First-principles data

| compound | symmetry | case | functional | remark | axial ⁹¹Zr hyperfine coupling b (A∥ = a + 2b) [MHz] |
|---|---|---|---|---|---|
| HfZrO₄ (HZO) | Pc | Ga–vacancy defect pair (Ga_{Hf}–V_{O}), polar orthorhombic phase, Hf and Zr in alternate (001) planes, charge 0, spin 1/2, on the O site with 2 Hf and 1 Zr at a mean 2.11 Å, about C1 symmetry, nucleus: Zr with 6 O at 2.01 to 2.19 Å, 3.98 Å from the atom with the most spin | PBEsol on HSE06 geometries | this charge is never the stable one; the isotropic part lacks core polarization | -3.36 |